DFT results

At the PBEsol level, NaSrSCl in R3m, rhombohedral shows a me* of 0.35 m₀. According to PBEsol, ErPtBi in F-43m, cubic (biaxially strained by +2% in the (001) plane) has a calculated VBM–CBM gap of 0.0 eV.